r2SCAN+rVV10 run on (001)-oriented polar orthorhombic Hf0.5Zr0.5O2 (space group Pca2_1) between short-circuited (0001)-oriented titanium electrodes, 8 cation planes thick, ordered alloy, hcp Ti strained to fit the film, abrupt single-domain model, polarization counted from cubic fluorite, polarized from bottom to top, with one O moved from the film's outermost layer into the electrode at the top interface, one per 79 Å², neutral cell (remark: this method missed its lab check; the film became distorted at an interface) finished: energy to move that O into the electrode = -0.58 eV
RPBE on r2SCAN+rVV10 geometries run on a shorted capacitor of polar (Pca21) ZrO2 (001) between Al(110) electrodes, 8 cation planes thick, fcc Al strained to fit the film, abrupt single-domain model, polarization counted from cubic fluorite, polarized from bottom to top, with one O moved from the film's outermost layer into the electrode at the bottom interface, one per 80 Å², neutral cell (remark: the same calculation in r2SCAN+rVV10 missed its lab check; the electrode is strained by up to 6.5%; an electrode reconstructed) finished: energy to move that O into the electrode = 0.84 eV
r2SCAN+rVV10 run on polar o-phase (Pca21) HfO2 (001) layer between two grounded Si-terminated MoSi2 (001) contacts, 8 cation planes thick, tetragonal MoSi2 strained to fit the film, abrupt single-domain model, polarization counted from cubic fluorite, polarized from bottom to top, with one O moved from the film's outermost layer into the electrode at the bottom interface, one per 52 Å², neutral cell (remark: this method missed its lab check) finished: energy to move that O into the electrode = 3.91 eV
PBEsol with a finer k-mesh on r2SCAN+rVV10 geometries run on polar o-phase (Pca21) ZrO2 (001) layer between two grounded Co-terminated CoSi2 (001) contacts, 8 cation planes thick, fluorite-type CoSi2 strained to fit the film, abrupt single-domain model, polarization counted from cubic fluorite, polarized from bottom to top, with one O moved from the film's outermost layer into the electrode at the top interface, one per 53 Å², neutral cell (remark: the same calculation in r2SCAN+rVV10 missed its lab check) finished: energy to move that O into the electrode = 3.22 eV
r2SCAN+rVV10 run on a shorted capacitor of polar (Pca21) Hf0.5Zr0.5O2 (001) between Ti-ended TiB2(0001) electrodes, 8 cation planes thick, ordered alloy, AlB2-type TiB2 strained to fit the film, abrupt single-domain model, polarization counted from cubic fluorite, polarized from bottom to top, with one O moved from the film's outermost layer into the electrode at the top interface, one per 79 Å², neutral cell (remark: this method missed its lab check; includes a change in the film far from the defect) finished: energy to move that O into the electrode = 6.74 eV
RPBE on r2SCAN+rVV10 geometries run on (001)-oriented polar orthorhombic HfO2 (space group Pca2_1) between short-circuited (110)-oriented rhodium electrodes, 8 cation planes thick, fcc Rh strained to fit the film, abrupt single-domain model, polarization counted from cubic fluorite, polarized from bottom to top, with one O moved from the film's outermost layer into the electrode at the top interface, one per 79 Å², neutral cell (remark: the same calculation in r2SCAN+rVV10 missed its lab check; includes a slide or shear of the stack) finished: energy to move that O into the electrode = 3.93 eV
PBEsol on r2SCAN+rVV10 geometries run on a shorted capacitor of polar (Pca21) ZrO2 (001) between O-ended RuO2(100) electrodes, 8 cation planes thick, rutile RuO2 strained to fit the film, abrupt single-domain model, polarization counted from cubic fluorite, polarized from bottom to top, with one O moved from the film's outermost layer into the electrode at the top interface, one per 80 Å², neutral cell (remark: the same calculation in r2SCAN+rVV10 missed its lab check; an electrode reconstructed; an energy is sensitive to spin; the film's middle turned into the tetragonal phase) finished: energy to move that O into the electrode = 4.24 eV
PBEsol with a finer k-mesh on r2SCAN+rVV10 geometries run on polar o-phase (Pca21) HfO2 (001) layer between two grounded Si-terminated WSi2 (001) contacts, 8 cation planes thick, tetragonal WSi2 strained to fit the film, abrupt single-domain model, polarization counted from cubic fluorite, polarized from bottom to top, with one O moved from the film's outermost layer into the electrode at the top interface, one per 52 Å², neutral cell (remark: the same calculation in r2SCAN+rVV10 missed its lab check) finished: energy to move that O into the electrode = 4.17 eV